Computed values

Compound	Space group	System	Functional	Surface energy [J/m²]
ordered Ba0.5Ca0.5Te2	No. 125	(112) surface plane	r²SCAN+rVV10	0.51
lanthanum zirconate pyrochlore	-	(331) surface plane	r2SCAN	1.24
Cd3Te2S	No. 156	(01-14) surface plane	r²SCAN+rVV10	0.37
Ag2MgSnSe4	No. 121	(001) surface plane	r²SCAN+rVV10	0.34
AgAu	No. 166	(10-11) surface plane	r2SCAN	1.04
Sc4PdZn3	P4/mmm	(104) surface	r2SCAN	1.41
chalcopyrite BeSiAs2	I-42d	(110) surface	r2SCAN	1.00
cadmium diarsenide	No. 98	(321) surface plane	r²SCAN+rVV10	0.70
Fe7Co	No. 229	(111) surface plane	r2SCAN	2.81
Ca2ZnSn3	No. 194	(11-22) surface plane	r2SCAN	0.77
Fe8Co2Cu	C2/m	(51-1) surface	r2SCAN	2.44
DyPdIn	No. 189	(10-11) surface plane	r2SCAN	1.26
Na3PdIn3O8	No. 166	(0001) surface plane	r2SCAN	0.83
MnRh4Ge2	No. 166	(01-18) surface plane	r2SCAN	1.72
Ca8Y	I4/mmm	(301) surface	r2SCAN	0.57
EuCoGe3	I4mm	(100) surface	r2SCAN	1.02